[MS0] monoclinic Sb4ScBi3Se6Te6 [Pm, no. 6] (remark: doubtful: it includes the strain energy of another functional's geometry): excess enthalpy over a mechanical mixture of R3m Sb2Sc2Se3Te3 and R3m Sb2Bi2Se3Te3 = 6.922 meV atom⁻¹